Computed values

According to HSE06, the point defect Au<sub>Zn</sub> in zincite (zinc monoxide) (lowest formation energy configuration for each q) (remark: it may have changed its form; not checked against measurements) has a CTL (+1/0) referenced to the valence band edge, -2% in-plane biaxial strain on (001) of 0.781 eV. At the HSE06 level, the In<sub>Ga</sub>-O<sub>i</sub> complex in β-gallia (lowest formation energy configuration for each q) (remark: the pair may not be bound; it may have changed its form; not checked against measurements) shows a CTL (0/-2) referenced to the valence band edge, -2% in-plane biaxial strain on (001) of 3.040 eV. According to HSE06, the F<sub>O</sub>-Ga<sub>Zr</sub> complex in monoclinic zirconium oxide (lowest formation energy configuration for each q) (remark: it may have changed its form; not checked against measurements) has a CTL (0/-2) referenced to the valence band edge, -2% in-plane biaxial strain on (001) of 5.302 eV. At the HSE06 level, Sr on Hf's site next to W on Hf's site in monoclinic HfO2 (space group P21/c) (in its lowest form at each charge) (remark: the supercell may bias an open shell's anisotropy; it may have changed its form; not checked against measurements) shows a CTL (-1/-2) referenced to the valence band edge, -2% in-plane biaxial strain on (001) of 4.180 eV.